β-gallium sesquioxide (space group C2/m), complex formed by a Ca-on-Ga substitution and a N-on-O substitution, charge +3, spin 1/2, on the O site with 3 Ga at a mean 1.91 Å and the Ga site with 6 O at a mean 2.00 Å, about C1 symmetry, nucleus: Ga with 5 O at 1.84 to 2.15 Å, 2.72 Å from the atom with the most spin by HSE06 (remark: the isotropic part lacks core polarization) => ⁶⁹Ga principal hyperfine coupling constant (smallest in magnitude) 12.6 MHz, intermediate-magnitude principal value of the ⁶⁹Ga hyperfine tensor 14.3 MHz, principal value of A(⁶⁹Ga) with the greatest magnitude 19.2 MHz
wurtzite gallium mononitride (space group P6_3mc), complex formed by an As-on-N substitution and a Fe-on-Ga substitution, charge 0, spin 5/2, about C3v symmetry, nucleus: Ga with 4 N at 1.93 to 1.97 Å, 2.89 Å from the atom with the most spin, mean of 3 alike by HSE06 (remark: the isotropic part lacks core polarization) => ⁶⁹Ga principal hyperfine coupling constant (smallest in magnitude) 4.52 MHz, intermediate-magnitude principal value of the ⁶⁹Ga hyperfine tensor 5.50 MHz, principal value of A(⁶⁹Ga) with the greatest magnitude 7.39 MHz
indium gallium zinc oxide (space group P2/m), complex formed by a N-on-O substitution and a N-on-O substitution, Ga and Zn ordered in rows, charge +1, spin 1/2, on the O site with 2 Ga and 2 Zn at a mean 1.99 Å and the O site with 2 Ga and 2 Zn at a mean 1.99 Å, about C2h symmetry, nucleus: Ga with 5 O at 1.88 to 2.16 Å, 3.55 Å from the atom with the most spin, mean of 4 alike by HSE06 (remark: the isotropic part lacks core polarization) => ⁶⁹Ga principal hyperfine coupling constant (smallest in magnitude) -2.33 MHz, intermediate-magnitude principal value of the ⁶⁹Ga hyperfine tensor -3.26 MHz, principal value of A(⁶⁹Ga) with the greatest magnitude -3.39 MHz
ZB gallium monoarsenide, Hf-on-Ga substitution, charge 0, spin 1/2, about D2 symmetry, nucleus: Ga with 4 As at 2.45 to 2.46 Å, 4.04 Å from the atom with the most spin, mean of 4 alike by HSE06 (remark: the isotropic part lacks core polarization) => ⁶⁹Ga principal hyperfine coupling constant (smallest in magnitude) 104 MHz, intermediate-magnitude principal value of the ⁶⁹Ga hyperfine tensor 104 MHz, principal value of A(⁶⁹Ga) with the greatest magnitude 110 MHz
B1 magnesium monoxide, complex formed by a Ga-on-Mg substitution and an O-site vacancy, charge 0, spin 1/2, about C4v symmetry, nucleus: Ga with 5 O at 2.23 to 2.34 Å, part of the defect and with the most spin by HSE06 (remark: the isotropic part lacks core polarization) => ⁶⁹Ga principal hyperfine coupling constant (smallest in magnitude) 5487 MHz, intermediate-magnitude principal value of the ⁶⁹Ga hyperfine tensor 5507 MHz, principal value of A(⁶⁹Ga) with the greatest magnitude 5507 MHz
theta-aluminum(III) oxide (space group C2/m), complex formed by a F-on-O substitution and a Ga-on-Al substitution, charge 0, spin 1/2, on the Al site with 4 O at a mean 1.77 Å and the O site with 3 Al at a mean 1.83 Å, about Cs symmetry, nucleus: Ga with 3 O at 1.87 to 1.89 Å, part of the defect and with the most spin by HSE06 (remark: this charge is never the stable one; the isotropic part lacks core polarization) => ⁶⁹Ga principal hyperfine coupling constant (smallest in magnitude) 5267 MHz, intermediate-magnitude principal value of the ⁶⁹Ga hyperfine tensor 5269 MHz, principal value of A(⁶⁹Ga) with the greatest magnitude 5472 MHz
zinc-blende gallium monophosphide, complex formed by a Mg-on-Ga substitution and a P-site vacancy, charge +1, spin 1/2, about C3v symmetry, nucleus: Ga with 4 P at 2.36 to 2.39 Å, 3.66 Å from the atom with the most spin, mean of 6 alike by HSE06 (remark: this charge is never the stable one; the isotropic part lacks core polarization) => ⁶⁹Ga principal hyperfine coupling constant (smallest in magnitude) 24.2 MHz, intermediate-magnitude principal value of the ⁶⁹Ga hyperfine tensor 24.7 MHz, principal value of A(⁶⁹Ga) with the greatest magnitude 30.0 MHz
4H-carborundum, complex formed by a Ga-on-Si substitution and a S-on-C substitution, 4H polytype, charge 0, spin 1/2, on the hexagonal site of C and the hexagonal site of Si, about C1 symmetry, nucleus: Ga with 3 C at 1.94 to 1.95 Å and 1 S at 2.28 Å, part of the defect, 3.63 Å from the atom with the most spin by HSE06 (remark: may not be the lowest state of this charge; the cell is far too small for this state; sensitive to the k-mesh; rough, as it's sensitive to the k-mesh; the isotropic part lacks core polarization) => ⁶⁹Ga principal hyperfine coupling constant (smallest in magnitude) 3.85 MHz, intermediate-magnitude principal value of the ⁶⁹Ga hyperfine tensor 4.39 MHz, principal value of A(⁶⁹Ga) with the greatest magnitude 4.44 MHz